Calculated properties

Formula	System	Method	Remark	Excess stress per face along the cell's 5.22 Å edge (positive if tensile) [N/m]	Excess stress per face perpendicular to the cell's 5.22 Å edge (positive if tensile) [N/m]	Magnitude of the shear excess stress per face along the cell's 5.22 Å edge [N/m]
substrate-free HfO₂ film with a thickness of 3 cation layers, cut parallel to the (011) plane of the polar Pca21 crystal	polar axis c, bare, faces named by its polarization as cut	r2SCAN+rVV10	not checked against measurements; the film left that phase as it relaxed, and what it became depends on the search	0.52	4.27	0.49